Calculations on HfO4V (010) [Pc] (14.8 Å film) with GGA-PBE yield a mean NN distance of 1.883 angstrom, a film thickness (nucleus to nucleus) of 14.35 angstrom and a smallest interatomic separation of 1.731 angstrom. Calculations on the (11-20) surface of hcp Rh [P63/mmc] (5.5 Å film) with GGA-PBE yield a mean NN distance of 2.606 angstrom, a film thickness (nucleus to nucleus) of 3.845 angstrom and a smallest interatomic separation of 2.606 angstrom. Calculations on a nanosheet of Pt3S8Ta with GGA-PBE yield a mean NN distance of 2.418 angstrom, a geometric thickness (center to center of the outermost atoms) of 2.655 angstrom, a unit-cell parameter a of 7.104 angstrom, an average distance from Ta to its 6 nearest neighbors of 2.485 angstrom and an average distance from Pt to its 6 nearest neighbors of 2.415 angstrom. With GGA-PBE, we obtain for B20 AlPt (001) [P2_13] (9.8 Å film) a mean NN distance of 2.565 angstrom, a film thickness (nucleus to nucleus) of 8.078 angstrom and a smallest interatomic separation of 2.529 angstrom. With GGA-PBEsol, we obtain for Al2CoCu (110) [P4/mmm] (4.0 Å film) a mean NN distance of 2.471 angstrom, a film thickness (nucleus to nucleus) of 2.071 angstrom and a smallest interatomic separation of 2.441 angstrom. Calculations on GaInS3 (11-20) [R3c] (12.7 Å film) with r²SCAN yield a mean NN distance of 2.292 angstrom, a film thickness (nucleus to nucleus) of 13.21 angstrom and a smallest interatomic separation of 2.207 angstrom. With r2SCAN+D3(BJ), we obtain for a nanosheet of MoS2Se2W [Cm] (1 layer) a mean NN distance of 2.446 angstrom, a geometric thickness (center to center of the outermost atoms) of 3.361 angstrom, a unit-cell parameter a of 3.234 angstrom and a cell parameter along the b axis of 5.603 angstrom. With GGA-PBEsol, we obtain for MnRhS4 (010) [P2_1/c] (11.0 Å film) (remark: doubtful) a mean NN distance of 2.204 angstrom, a film thickness (nucleus to nucleus) of 9.479 angstrom and a smallest interatomic separation of 2.119 angstrom.